## reaction N2H4* → 2 NH2* on Mo(321) precovered with 1.2 PhEt per nm², 1.67 nm² cell, PhEt: ethylbenzene
harmonic transition-state theory on rev-vdW-DF2 results
remark: this method missed its lab check on clean surfaces' barriers; any barrier to entering the layer is left out
decadic logarithm of the reactive sticking coefficient at 300 °C in the absence of blocking by the layer: 0.0

## the reaction Ir(CH2CHCH2)3* → Ir(CH2CHCH2)2* + CH2CHCH2* on Ir(111) precovered with 5.6 CO per nm², 1.61 nm² cell
harmonic transition-state theory on r²SCAN+rVV10//rev-vdW-DF2 results
remark: the same calculation in rev-vdW-DF2 missed its lab check on clean surfaces' barriers; the barrier may be too high, as the path starts above the reactants' lowest state; any barrier to entering the layer is left out; no saddle was found on the path; may be too fast, as any rise to the separated fragments isn't counted
decadic logarithm of the reactive sticking coefficient at 300 °C in the absence of blocking by the layer: 0.0